First-principles data

Task: estimate the GW (G0W0 from HSE06) result for ScB6As7 [R3] (on the lattice of AlB6As7).
Answer: calculated band gap E$_{g}$ 1.90 eV

Q: What does PBE0 give for Rb2CuAuCl2Br4 [I4/mmm] (at 1.5 GPa) (remark: doubtful)?
A: The calculated band gap E$_{g}$ is 1.51 eV.